LDA + Kubo-Greenwood on PBEsol geometries gives randomly distributed Co vacancies in orthorhombic Co2Si (dicobalt silicide) [Pnma, orthorhombic] (defect site fraction 12.0/100 overall, 18% on Co sites, FM initial guess, static ions, mean over x, y and z) (remark: may be somewhat high, as the method gives the perfect crystal a resistivity too; the host has few or slow carriers, so it may be off severalfold; any ferromagnetism of this host is weak, and may not be real; a cell changed shape, which a film might not allow) a spin-up residual resistivity (spin parallel to the initial moments) of 340 μΩ cm and a spin-resolved residual resistivity for spin opposite to the starting magnetization of 350 μΩ cm.